{"compound": "Sn2Ge4Te5S", "space_group": "Pm", "method": "vdW-DF-cx", "remark": "doubtful: it includes the strain energy of another functional's geometry", "mixing enthalpy with respect to P21/m SnGe2Te3 and P21/m SnGe2S3 [meV atom⁻¹]": 4.367}